r²SCAN predicts that KLiBaCaH6 in F-43m has a shear modulus of elasticity of 22 GPa and a Young's modulus of 52 GPa.

r²SCAN gives Pt5GaAs in P4/mmm a shear modulus of elasticity of 66 GPa and a Young's modulus of 180 GPa.